First-principles data

Within PBEsol on r2SCAN geometries, an extra Na atom in amorphous MoN (relaxed from the largest voids, mean over sites) (remark: not checked against measurements; a learned potential made the glass; the glass settled further at some sites) is found to have a solution energy (against bulk Na) of 0.15 eV. Within r²SCAN, an Au atom inserted into amorphous HfO$_2$ (charge +1, Fermi level at mid-gap, mean over cells' lowest sites) (remark: not checked against measurements; a learned potential made the glass) is found to have a solution energy (against bulk Au) of 2.05 eV and a solution energy (against a free Au atom) of -1.38 eV. Within optB86b-vdW on r2SCAN geometries, a Ta atom occupying a Nb lattice site in niobium disilicide (#180) (remark: not checked against measurements) is found to have a solution energy (against bulk Ta and bulk Nb) of 0.22 eV. Within r²SCAN, an Ru atom inserted into amorphous La$_2$O$_3$ (charge +2, Fermi level at mid-gap, mean over cells' lowest sites) (remark: not checked against measurements; a learned potential made the glass; the glass settled further in some cells) is found to have a solution energy (against bulk Ru) of 0.90 eV. An In atom occupying a Zr lattice site in zirconium mononitride (#225) was studied in r²SCAN (remark: not checked against measurements), where its solution energy (against bulk In and bulk Zr) equals 5.08 eV. Within r2SCAN+rVV10 on r2SCAN geometries, an extra Ga atom in amorphous SiOₓ with x = 1.75 (charge +1, Fermi level at mid-gap, mean over cells' lowest sites) (remark: not checked against measurements; the glass is a bond-switching model) is found to have a solution energy (against bulk Ga) of 1.65 eV and a solution energy (against a free Ga atom) of -1.38 eV. Within PBEsol on rescaled r2SCAN geometries, interstitial O in W2C (P-31m) (most stable site, O next to 4 W and 3 C, O taken from H2O with release of H2) (remark: not checked against measurements) is found to have a solution energy (without zero-point energy) of 2.33 eV and a solution energy (with zero-point energy from r2SCAN) of 2.13 eV. Mg on Mo's site in Mo2C (Pbcn) (rich limits set by the pure elements or spontaneous vacancies, ignoring other compounds) was studied in optB86b-vdW on r2SCAN geometries (remark: not checked against measurements), where its solution energy (Mo-rich, Mg from bulk Mg) equals 0.75 eV and its solution energy (C-rich, Mg from bulk Mg) equals 0.47 eV. Within r²SCAN, interstitial I in TaN (P-6m2) (most stable site, I takes a site of N and pushes that atom out, I next to 4 N and 6 Ta, host N displaced off the lattice sites, I taken from I2 gas) (remark: not checked against measurements; the small cell strains the interstitial, raising its energy) is found to have a solution energy (without zero-point energy) of 16.08 eV and a solution energy (with zero-point energy) of 16.13 eV. Bi on Si's site in Ti3SiC2 (P63/mmc) was studied in r²SCAN (remark: not checked against measurements), where its solution energy (against bulk Bi and bulk Si) equals 1.25 eV. Within r²SCAN, a Ge atom occupying an Al lattice site in Ti$_2$AlC (#194) (remark: not checked against measurements) is found to have a solution energy (against bulk Ge and bulk Al) of -0.48 eV. A Bi substitutional in tantalum metal (#229) was studied in r²SCAN (remark: not checked against measurements), where its solution energy (against bulk Bi) equals 0.61 eV. Within optB86b-vdW on r2SCAN geometries, interstitial Ti in MoP (P-6m2) (remark: not checked against measurements) is found to have a solution energy (against bulk Ti) of 5.51 eV. A Mo interstitial in nickel disilicide (#225) was studied in RPBE on r2SCAN geometries (remark: not checked against measurements), where its solution energy (against bulk Mo) equals 0.03 eV. an Sr atom inserted into amorphous Ta$_2$O$_5$ (charge +2, Fermi level at mid-gap, mean over cells' lowest sites) was studied in PBEsol on r2SCAN geometries (remark: not checked against measurements; a learned potential made the glass), where its solution energy (against bulk Sr) equals -5.69 eV and its solution energy (against a free Sr atom) equals -7.50 eV. He trapped at a vacancy in Pd (Fm-3m) (He next to 12 Pd, including the vacancy's formation, He taken from He gas) was studied in r²SCAN (remark: not checked against measurements; run without spin, though r2SCAN would give the crystal moments), where its solution energy (without zero-point energy) equals 2.27 eV and its solution energy (with zero-point energy) equals 2.34 eV.